Simulation summary

the reaction Mo((CH3)3CN)2(N(CH3)2)2* → Mo((CH3)3CN)(N(CH3)2)2* + (CH3)3CN* on Mo(111) by harmonic transition-state theory on RPBE//rev-vdW-DF2 => log10 of the forward rate constant in s⁻¹ (200 °C) 12.3, log10 of the forward rate constant in s⁻¹ (300 °C) 12.4, log10 of the forward rate constant in s⁻¹ (400 °C) 12.5, log10 of the backward rate constant in s⁻¹ (300 °C, per site at unit coverages) -12.4, log10 of the reaction probability per collision from the gas (300 °C) -8.6